Computed values

GaAgMg2Se4 in I-42m, #121 / GGA-PBEsol / mean electronic relative permittivity 6.529 / long-wavelength refractive index (mean over directions) 2.555
ordered Ba0.75Sr0.25(11-20) surface in P-6m2, #187, 8.6 Å thin film / HSEsol (remark: doubtful) / density of states within about 0.2 eV of the Fermi level 1.117 states/eV per atom
MgKSbCl6(11-20) surface in P312, #149, 10.0 Å thin film / HISS / ionization potential 7.9 eV
Zn3NiLa2 in Pmm2, #25, Ga substitutional on Zn (GaZn) (next to 1 Ni and 2 Zn), on 1 of 12 sublattice sites / BEEF-vdW / substitution energy -0.4 eV